Computed values

We ran r²SCAN+D3(BJ) on C6H12N4O8Sn (space group #2) and found that its mean atomic volume is 10.4 A^3/atom.

When Li3BiO4 (space group #217) is calculated with LDA, the mean atomic volume is 9.9 A^3/atom.